First-principles data

one-shot HSE06 on r2SCAN+rVV10 orbitals and geometries gives a slab model of the antipolar orthorhombic Pbca HfO2 (001) surface (free-standing, 6 cation layers) (indexing cell 10.0 Å × 5.2 Å × 5.0 Å, H2O uptake of 5 per 52 Å² per side) (remark: not checked against measurements; some molecules are loosely bound and turn easily; sensitive to the arrangement of H) an ionization energy shift with respect to the bare film (referenced to the bulk band edge, average of both faces) of -1.54 eV.
ωB97M-V without VV10//ωB97X-D3(BJ) gives gaseous V(OMe) (name: methoxovanadium) a dipole moment μ of 1.44 D.
HSE06 hybrid DFT predicts that one H sitting in an O vacancy of amorphous In-Ga oxide having In:Ga = 1:1 (averaged over 3 sites with In3Ga1 surroundings) (remark: a learned potential made the glass; not checked against measurements; in r2SCAN it would probably ionise first at some sites) has an easiest single-hop barrier for hydrogen migration among the metal cations, charge state +1 of 1.38 eV.
DD-PBE0 gives N on O's site in amorphous In-Zn oxide (In:Zn = 1:2) (at an O site originally bonded to In at 2.11 Å, In at 2.13 Å, In at 2.26 Å, In at 2.32 Å, Fermi level at the conduction band minimum, against ½N2 and ½O2) (remark: a learned potential made the glass; not checked against measurements, and a related check on crystals missed; a single hole may be bound too weakly; one site in one model) a formation energy in charge state 0 of 5.02 eV.
r2SCAN meta-GGA predicts that a Ga atom (bonded to 4 O; to 5 O without the defect; 3.40 Å from the defect) at an O vacancy (charge 0; the missing O was bonded to 1 In and 2 Ga; nearest metals Ga at 1.3 Å, Ga at 1.6 Å, In at 2.2 Å, In at 3.4 Å and Ga at 3.4 Å) in In-Ga-Zn oxide (amorphous, 1:4:1 metal atomic ratio) (remark: not checked against measurements; a learned potential made the glass; with the core hole its sign may differ) has an initial-state ΔBE(Ga 1s) vs. the Ga mean in the defect-free film of -0.27 eV and an initial-state Ga 1s core-level binding energy shift relative to the same atom in the defect-free structure of 0.21 eV.
a mean-field microkinetic model on optB88-vdW//rev-vdW-DF2 (worse than guessing on published processes) gives RhAl-on-RhAl(110) thermal ALD (Al/Rh-terminated starting surface, RhH(PF3)4 pulse, then Al(CH3)2Cl pulse, then H2 pulse) (doses: 10 Pa for 2 s then 100 Pa for 10 s then 100 Pa for 10 s, with 5 s purges) (remark: this model missed its lab check; growth from the precursor alone may be false; no growth of RhAl, with solid C favoured; that may be false, as this functional puts deposition too far uphill) a net growth per cycle (GPC) of Al at 100 °C of 0.00 atoms/nm², a net growth per cycle (GPC) of Rh at 100 °C of 0.00 atoms/nm², a net growth per cycle (GPC) of Al at 400 °C of 0.041 atoms/nm² and a net growth per cycle (GPC) of Rh at 400 °C of 0.037 atoms/nm².
ωB97M-V//ωB97X-D3(BJ) gives electron-impact ion-pair formation from gas-phase CuHCl giving CuH⁺ and Cl⁻ (remark: not checked against measurements) a minimum energy thermochemically required for the reaction at 0 K of 8.29 eV.
rev-vdW-DF2 gives the CH3N(CH)CH2CN(CH3)CH3/Ni(111) adsorption system a minimum adsorbate–surface C–Ni distance of 1.85 angstrom, a minimum adsorbate–surface N–Ni distance of 2.01 angstrom, a max. C-N bond length (adsorbate) of 1.48 angstrom and a d(C–C) in the adsorbate of 1.53 angstrom.
r2SCAN+rVV10//rev-vdW-DF2 gives the reaction CF2C(O)CC(CF3)O* → CF3C(O)CCO* + CF2* on Ir(211) (remark: the same calculation in rev-vdW-DF2 missed its lab check) an activation energy from the adsorbed reactant of 0.68 eV.
RPBE gives B20 PtAl in P213 a lattice constant a of 4.9447 angstrom. When PtAl (P213) is measured, a = 4.85 Å (cubic).
r2SCAN meta-GGA predicts that a freestanding NW (wire axis ∥ [001], D = 0.96 nm) of Al2Cu in I4/mcm (24 atoms per unit cell, composition Al16Cu8) (remark: partly reconstructed from the ideal cut) has a mean bond-length relaxation (d_relaxed − d_ideal)/d_ideal from the ideal cut of -0.9 % and a greatest width of the nanowire between atomic centres of 8.6 angstrom.
r2SCAN-D4/SMD//B3LYP-D4 gives the cleavage of the Si–O bond by aqueous F⁻ in the Si(OSiH3)2(OH)-OH cluster model of SiO2 (plus 3 explicit H2O, etchant conc. 1 M, proceeding associatively) (remark: this method missed its lab check; the change with temperature is unreliable) a per-bond log10 TST rate (rate in s⁻¹) for 1 M etchant at T = 80 °C of -0.4.
r2SCAN+rVV10 predicts that a free-standing brookite TiO2 nanosheet with (001) faces and 6 cation layers (indexing cell 9.2 Å × 5.4 Å × 5.1 Å, H2O uptake of 3 per 50 Å² per side) (remark: not checked against measurements) has a surface stress along the 5.44 Å cell edge (tensile positive) of 0.66 N/m, a surface stress perpendicular to the 5.44 Å cell edge (tensile positive) of 0.59 N/m and a magnitude of the surface shear stress along the 5.44 Å cell edge of 0.68 N/m.
r2SCAN meta-GGA gives As in place of Si at the MoSi2(110) (tetragonal) / TiN(111) (Ti-terminated) coincidence interface (one solute atom per 0.71 nm², with TiN strained 0.9% and 0.6% to fit a 4:9 surface-cell match at 0.1° rotation) (remark: this method missed its lab check; an idealized interface, with no sites tried inside the TiN; the conductor would break within itself first) a Δ(2γ_int) per solute atom in the Rice-Wang model, solute on the TiN fracture surface (negative = embrittling) of -1.65 eV and a segregation-induced change in W_sep per unit area (solute staying on the TiN fracture surface) of -0.37 J/m^2.
PBEsol on HSE06 geometries predicts that the model's 2 O atoms bonded to three Zn and one Al in the amorphous InGaZn4O7 in a stack of a-Al2O3/a-InGaZn4O7 stack (remark: atoms' shifts narrowly missed their lab check; one small model of the interface) has a mean initial-state O 1s binding energy shift relative to the average in the amorphous InGaZn4O7 interior of -0.01 eV, a minimum O 1s binding-energy shift in the initial-state approximation, referenced to the mean line inside the amorphous InGaZn4O7 layer of -0.15 eV and a maximum O 1s binding-energy shift in the initial-state approximation, referenced to the mean in the amorphous InGaZn4O7 interior of 0.14 eV.
PBEsol ΔSCF on r2SCAN geometries predicts that a pair made of a P dopant on a Si site and a C vacancy defect in 4H-SiC in P63mc (4H polytype, charge +1, on the C site with 4 Si at 1.88 to 1.90 Å and the Si site with 4 C at 1.89 to 1.90 Å, atom: P with 3 C at 1.86 Å, part of the defect) (remark: such values missed their lab check, which had only other elements) has a ΔE_B(P 2p) relative to P_Si (q = +1) of -1.80 eV.
CCSD(T)//ωB97X-D3(BJ) gives the gas-phase dissociative ionization e⁻ + BH2Ph → BH2⁺ + Ph + 2 e⁻ (remark: not checked against measurements) a minimum energy thermochemically required for the reaction at 0 K of 13.35 eV.
vdW-DF2 gives B(NMe2)3 adsorbed on bare Cu(111) (molecular adsorption, coverage 1.14 nm⁻²) (remark: the same calculation in r2SCAN+rVV10 missed its lab check) a ΔE_ads (negative means binding) of -0.66 eV.
DD-PBE0 gives H_i in a-In-Ga-Zn-O (In:Ga:Zn = 4:1:1) (E_F at CBM, ½H2 as reference state, 174-atom structure no. 6) (remark: a learned potential made the glass; the activation energy is too high, to judge by measurements) a formation plus migration energy for long-range diffusion, from the lowest-energy site, charge state +1 of 0.22 eV.
HSE06 (partly with r2SCAN force constants) + T-matrix and Boltzmann transport predicts that a C interstitial in Ge (charge state +1, 1 unpaired electron, free-carrier scattering neglected, defect concentration 1 × 10²⁰ cm⁻³) (remark: the same calculation in r2SCAN missed its lab check on dopants that give free carriers; leaves out scattering by the defect's spin or reorientation; rough, as its electronic state depends on the k-points) has a phonon thermal conductivity at 300 K with mean free paths limited to 20 nm by boundary scattering of 6.90 W m-1 K-1, a phonon thermal conductivity at 300 K with mean free paths limited to 100 nm by boundary scattering of 12.9 W m-1 K-1 and a phonon thermal conductivity at 300 K with mean free paths limited to 1000 nm by boundary scattering of 20.4 W m-1 K-1.
B3LYP-D4/C-PCM with no outer waters predicts that the [MoOF(OH)4]²⁻ dianion in the aqueous phase (distorted O_h, 2S+1 = 2) has a r(Mo–F) of 2.118 angstrom, a Mo–O(oxido) bond length of 1.713 angstrom, a shortest Mo–OH bond length of 2.006 angstrom and a longest Mo–OH bond length of 2.060 angstrom.
rev-vdW-DF2 predicts that splitting of chemisorbed Ru(C2H5)Cl3 into adsorbed Ru(C2H4)Cl3 and a hydrogen adatom on Al-terminated RuAl(100) has a TS C···H distance (bond cleavage) of 1.54 angstrom, a magnitude of the TS imaginary frequency with the slab atoms held fixed of 1399 cm^-1, a Q_ads^TS (Bader, net) of -3.20 e and a change in forward activation energy on including zero-point energy of -0.19 eV.
transition-state theory on r2SCAN+rVV10 predicts that the reaction N-[C3H7Cl2Si]* + HfCl4 → N-HfCl3* + [C3H7Cl2Si]Cl at a full inhibitor layer of trichloro(propyl)silane (bound by Si(nPr)Cl3 + H* → SiC3H7Cl2* + HCl; 2.6 per nm²) on amorphous Si3N4 with 4.3 NH2 and 4.3 NH per nm² (1.16 nm² cell, gas at 10 Pa) (remark: not checked against measurements; a higher saddle may lie on the way; its edge-sharing tetrahedra may be unusually reactive; one patch of a glass that a learned potential made; the slab has a lower form; with estimated vibrations) has a log10 of the prefactor of the reaction from the adsorbed state in s⁻¹ at 250 °C of 13.1 and a log10(k/s⁻¹) from the adsorbed state at 250 °C of -16.2.
r2SCAN+rVV10 predicts that an N atom (in C8H26N4Sn; bonded to H, 2 C and Sn; donating an H bond to O) of reacted Sn(NMe2)4 (turned into C8H26N4Sn (with H2 from the slab, on O)) on silanol-terminated α-quartz SiO2(0001) slab (geminal SiOH: 9.7 nm⁻²) (coverage = 0.70/nm2) (remark: other products may be lower) has a bonded N–H distance of 1.07 angstrom, a bonded N–C distance of 1.48 angstrom, a bonded N–Sn distance of 2.23 angstrom, a H···O distance of the donated hydrogen bond of 1.57 angstrom and a vertical position with respect to the top non-H surface atom prior to adsorption of 1.9 angstrom.
r2SCAN+rVV10 gives the etch step (*Si)SiF3 + HF(g) → *SiH + SiF4(g) (HF breaking the last Si-Si back bond; once the site has reacted with 2 HF) on Si(111), with one H on each top Si atom (1.15 nm² cell) (remark: not checked against measurements) a binding energy of the reactant on the surface before reaction (negative if bound) of -0.25 eV, a ΔE_r from isolated reactants to desorbed products of -1.73 eV, a reaction energy to the adsorbed products, referenced to the separated reactants, excluding desorption of -2.02 eV and a reaction energy of the product desorption step of 0.29 eV.
r2SCAN meta-GGA predicts that substitutional C_O in the a-Al2O3-based stack between TiN(001) electrodes, O excess 5.2 nm⁻² (site coordinated to 2 Al and 1 Ti, 2.0 Å from the electrode's surface plane at interface 1, 8.6×10¹³ cm⁻²) (remark: one site in one model; another form of the defect shifts it differently; only its sign was checked against measurements) has a shift in electron barrier height (positive if the EWF increases) of 0.00 eV.
B2GP-PLYP-D3(BJ)//ωB97X-D3(BJ) predicts that the gas-phase electron-impact dissociative ionization TaHF + e⁻ → H⁺ + TaF + 2e⁻ (remark: not checked against measurements; a ground state's spin is unsure; spin-contaminated) has a minimum energy thermochemically required for the reaction at 0 K of 16.32 eV.
CCSD(T)//ωB97X-D3(BJ) predicts that gaseous MnO(OH)2 (name: dihydroxooxomanganese) (remark: not checked against measurements; a large triples correction; spin-contaminated; a ground state's spin is unsure) has an adiabatic ionization energy of 9.72 eV.
PBEsol in Quantum ESPRESSO on r2SCAN+rVV10 geometries predicts that a shorted capacitor of wurtzite GaN (0001) between Al(111) electrodes (8 cation planes thick, fcc Al strained to fit the film, single domain) (remark: the same calculation in HSE06 missed its lab check; an electrode reconstructed; an interface reacted; sensitive to the k-mesh; in GaN, electron barriers came out too high and hole barriers too low) has an n-type Schottky barrier with polarisation pointing away from the interface of 0.41 eV, an electron injection barrier at the electrode to which the polarization points of 0.54 eV, a depth of the valence-band maximum below the electrode Fermi level (P away from the interface) of 1.53 eV and a hole Schottky barrier height with polarization pointing toward the interface of 1.40 eV.
scalar-relativistic MP2 predicts that a single gas-phase pair of neutral Be and Tl atoms (state: lowest found, energy reference: free atoms) (remark: not checked against measurements) has a pair interaction energy at an interatomic distance of 0.3 Å of 2128.1 eV, a pair interaction energy at an interatomic distance of 0.35 Å of 1458.0 eV, a pair interaction energy at an interatomic distance of 0.4 Å of 1025.8 eV, a pair interaction energy at an interatomic distance of 0.45 Å of 742.2 eV, a pair interaction energy at an interatomic distance of 0.5 Å of 551.8 eV and a pair interaction energy at an interatomic distance of 0.6 Å of 325.5 eV.
HSE06 hybrid DFT gives a Ru dopant on a B site in c-BN a free-to-bound emission linewidth at 300 K (hole capture in charge state 0) of 0.63 eV.
PBE0-D3(BJ)//ωB97X-D3(BJ) gives the gas-phase oxidative addition RhCp + CH3CH2I → Rh(C2H5)CpI (remark: the same calculation in ωB97M-V missed its lab check on transition metals' reaction enthalpies) an enthalpy of reaction at 298 K of -257.0 kJ/mol.